DFT results

HSE06 gives Ca<sub>2</sub>Y<sub>3</sub>ScO<sub>8</sub> [Cm] a calculated band gap of 4.64 eV.

GGA-PBEsol gives TaNb2PO10 [Cm] (at 8 GPa) (remark: doubtful) an electron effective mass of 1.01 m_e.

r²SCAN+rVV10 predicts that Hf<sub>4</sub>MoSe<sub>8</sub>Te<sub>2</sub> [P3m1] has a density of states within about 0.4 eV of the Fermi level of 0.323 states/eV per atom.

HSE06 gives InSbSTe<sub>2</sub> [Imm2] a density of states within about 0.2 eV of the Fermi level of 0.372 states/eV per atom.

PET-OMAD-S+D3(BJ) (machine-learned potential) predicts that Mg<sub>2</sub>LaZnAs<sub>3</sub> [P6<sub>3</sub>/mmc] has a volume of 23.4 Å³/atom.

HSE06 predicts that PbB2O3F2 [P31m] (remark: doubtful: it includes the strain energy of another functional's geometry) has a formation energy of -2.51 eV/atom.

GGA-PBEsol gives HfZr3SiO10 [R3m] (remark: doubtful) a hole mass (harmonic mean over directions) of 5.775 m_e.

PBEsol+SOC gives MgLa<sub>2</sub>CoO<sub>6</sub> [R-3] a calculated band gap of 0.00 eV.